Computed values

We ran r²SCAN on P on Cu sites at the (211) twin boundary in θ-CuAl2 (substituting for Cu 3.1 Å from the boundary plane, one solute atom per 0.74 nm²) (remark: not checked against measurements) and found that its segregation energy relative to a substitutional site in bulk CuAl2 (negative = favorable segregation) is 0.40 eV.